{"formula": "BiSb3STe5", "sg": "Pm", "case": "+1.2% uniaxial strain along [001]", "xc": "rev-vdW-DF2", "ΔE vs. the undeformed cell [meV per atom]": 0.350, "applied uniaxial stress (σ > 0 for tension) [GPa]": 0.277}
{"formula": "NiRu2Y3", "sg": "P4/mmm", "case": "+2% (110) biaxial strain", "xc": "HSE06 hybrid DFT", "remark": "without LO-TO splitting", "highest Γ-point phonon frequency [cm⁻¹]": 207}
{"formula": "ordered PbS0.5Se0.25Te0.25", "sg": "I-4m2", "case": "external pressure of 1 GPa", "xc": "HSE06 hybrid DFT", "volume per atom [Å^3/atom]": 28.9}
{"formula": "MgTi2W", "sg": "P4/mmm", "xc": "N12", "volume per atom [Å^3/atom]": 17.3}